First-principles data

| Formula | Symmetry | Case | Theory | Remark | Result |
|---|---|---|---|---|---|
| TaWTe4 | P-6m2, No. 187 | - | revPBE | doubtful: the average over energy may be far from the value at the Fermi level itself, and can even change the other way | density of states within about 0.4 eV of the Fermi level 0.436 states/eV per atom |
| HfZr2TiN2 | Amm2, No. 38 | v_Hf^0, 24-atom simulation cell | PW91 | - | density of states within about 0.4 eV of the Fermi level 0.637 states/eV per atom |
| NaTlIn2C2 | P-6m2, No. 187 | Pb_Tl, 1-in-4 replacement | DFT (r2SCAN) | - | density of states within about 0.4 eV of the Fermi level 0.266 states/eV per atom |
| Fe3CoB2 | Fmm2, No. 42 | v_Fe^0 (next to 4 B, 4 Co and 7 Fe), 36-atom simulation cell | DFT-PBE | - | density of states within about 0.4 eV of the Fermi level 0.791 states/eV per atom; spin polarisation near the Fermi level -22.82 %; net spin moment of the cell 37.1 μB; largest spin moment on one atom 2.208 μB |
| B2NAs | C2/m, No. 12 | O_N, doped with 25% oxygen, biaxially strained by +3% in the ordered crystal's own (010) plane | GFN1-xTB (tight binding) | - | density of states within about 0.4 eV of the Fermi level 0.194 states/eV per atom |
| IrCoNiAl3 | P4mm, No. 99 | - | DFT-PBEsol | - | density of states within about 0.4 eV of the Fermi level 0.397 states/eV per atom; spin polarisation near the Fermi level 9.41 %; shear modulus (Hill average) 102.6 GPa; Young's modulus (Hill average) 263.0 GPa; elastic constant C11 306.4 GPa; elastic constant C12 139.9 GPa |
| Al3Zn | P63/mmc | - | DFT (LDA) | - | density of states within about 0.4 eV of the Fermi level 0.406 states/eV per atom |
| LaIr3B2 | P6/mmm | Ba substituting for La, 16.7% Ba | LAK | - | density of states within about 0.4 eV of the Fermi level 0.260 states/eV per atom |
| Ni2PdSb4 | C2/m, No. 12 | - | DFT (r2SCAN) | - | density of states within about 0.4 eV of the Fermi level 0.494 states/eV per atom |
| LaCu2 | P6/mmm, No. 191 | Na_La, 1-in-12 replacement | DFT-PBEsol | - | density of states within about 0.4 eV of the Fermi level 0.630 states/eV per atom |
| TaWMoSi6 | Cm, No. 8 | H_i^0, 27-atom simulation cell | SCAN | - | density of states within about 0.4 eV of the Fermi level 0.183 states/eV per atom |
| Li2AuCd | Fm-3m | In substituting for Cd, 1 in 8 | r²SCAN+D4 | - | density of states within about 0.4 eV of the Fermi level 0.279 states/eV per atom |
| TiTaNi2Al4 | Pmm2 | - | DFT-PBE | - | density of states within about 0.4 eV of the Fermi level 0.771 states/eV per atom |
| In4N2PSb | P1, No. 1 | v_P^0, 32-atom simulation cell | DFT-PBEsol | - | density of states within about 0.4 eV of the Fermi level 0.167 states/eV per atom |
| ZrSiO | P4/nmm | - | DFT-PBEsol | - | density of states within about 0.4 eV of the Fermi level 0.201 states/eV per atom |
| Ag3Al4 | I4/mmm, No. 139 | - | DFT (r2SCAN) | - | density of states within about 0.4 eV of the Fermi level 0.287 states/eV per atom |